Computed values

According to r2SCAN+rVV10, the band of the Si-O stretch of OH bonded to Si (mixed with the motion of the slab's own bonds; bend of OH bonded to Si; the higher in wavenumber of 2 such; 8 modes per cell) at the reacting site before the step O-MoOCl3* + H → O-MoOCl2* + HCl (earlier: MoOCl4 binds at O-H and loses Cl as HCl) on α-cristobalite SiO2(101) with 4.9 single silanols per nm² (1.6 nm² cell) (remark: such values missed their lab check in r2SCAN+rVV10) has a lowest harmonic frequency in the band of 891 cm-1, a highest harmonic frequency in the band of 988 cm-1, a harmonic vibrational frequency for an electric field normal to the surface of 971 cm-1 and an infrared absorption wavenumber (harmonic approx., in-plane field) of 928 cm-1.